DFT results

- BiSc4Se3 (space group Pmmm), uniaxial strain ε = +2.4% along [010]: hybrid DFT (HSE06) DOS near E_F (about ±0.2 eV) 0.457 states/eV per atom, strain energy per atom 6.737 meV atom⁻¹, uniaxial stress σ (positive in tension) 3.881 GPa
- AlIn2AsSb2 (space group F222): DFT (r2SCAN) DOS near E_F (about ±0.2 eV) 0.373 states/eV per atom
- Hf2Pt6C (space group Fm-3m), on the lattice of Hf2Rh6C: WC DOS near E_F (about ±0.2 eV) 0.706 states/eV per atom
- TaNb4VC3 (space group Cm): optB88-vdW DOS near E_F (about ±0.2 eV) 0.429 states/eV per atom
- PbInSb (space group P6_3mc), -1.5% (0001) biaxial strain: DFT (PBEsol) DOS near E_F (about ±0.2 eV) 0.405 states/eV per atom, strain energy per atom 2.575 meV atom⁻¹, half-trace of the in-plane stress tensor (compression negative) -0.965 GPa
- PbNb4C2 (space group R-3m): DFT (PBEsol) DOS near E_F (about ±0.2 eV) 0.644 states/eV per atom
- IrNiAg3Pt2 (space group Cm), on the lattice of IrNiCu2Ag3: hybrid DFT (HSE06) (remark: doubtful: the cell isn't fully relaxed) DOS near E_F (about ±0.2 eV) 0.367 states/eV per atom, spin polarisation near the Fermi level -19.45 %, largest atomic spin magnetic moment 0.963 Bohr magnetons
- Sn4Fe (space group P4/mcc), +1% (001) biaxial strain: N12 DOS near E_F (about ±0.2 eV) 0.462 states/eV per atom
- PuNTe (space group P4/nmm), +2% (001) biaxial strain: hybrid DFT (HSE06) DOS near E_F (about ±0.2 eV) 0.369 states/eV per atom, spin polarisation near the Fermi level 6.84 %, largest atomic spin magnetic moment 3.655 Bohr magnetons
- NiF3 (space group Pm-3m): DFT (r2SCAN) DOS near E_F (about ±0.2 eV) 0.153 states/eV per atom, average v_F 5.268 10⁵ m/s, Hill shear modulus 61.05 GPa, polycrystalline Young's modulus (Hill) 156.3 GPa, elastic stiffness coefficient c11 291.7 GPa, elastic stiffness coefficient c12 32.28 GPa
- Mn4CaBaAs4 (space group Pm), +2% (001) biaxial strain: DFT (r2SCAN) DOS near E_F (about ±0.2 eV) 0.411 states/eV per atom, largest atomic spin magnetic moment 3.856 Bohr magnetons
- Co6TiTa (space group I4mm): rSCAN DOS near E_F (about ±0.2 eV) 0.601 states/eV per atom, spin polarisation near the Fermi level -59.05 %, largest atomic spin magnetic moment 1.641 Bohr magnetons